First-principles data

When a hydrogen atom occupying a tellurium lattice site in tellurobismuthite (Bi2Te3) (Wyckoff position 6c, coordinated by 3 Bi and 2 Te at 3.36 Å on average) is calculated with r2SCAN+rVV10, the distance from the H atom to its nearest neighbour, Bi (charge +1) is 1.90 Å, the displacement of the H atom from the lattice site (charge +1) is 1.15 Å, the distance from the H atom to its nearest neighbour, Bi (charge -3) is 1.84 Å and the displacement of the H atom from the lattice site (charge -3) is 1.49 Å.